DFT results

Compound & Space group & Theory & Remark & K_0 [GPa] \\
\hline
CrPt₂ & #71 & HSE06 hybrid DFT & not the ground state; doubtful & 282 \\
ordered Sn₀.₅Ge₀.₂₅Si₀.₂₅ & #12 & GFN1-xTB (tight binding) & - & 56 \\
CsYHgBr₆ & #149 & DFT (PBEsol) & - & 12 \\
Rh₅Al₃ & #65 & PET-OMat-S (machine-learned potential) & - & 197 \\